Calculated properties

PET-MAD-S 1.6+D3(BJ) (machine-learned potential) gives the (110) surface of ordered K<sub>0.2</sub>Na<sub>0.8</sub>I (I4/mmm, No. 139) (9.8 Å thick layer) a surface energy of 0.19 J/m².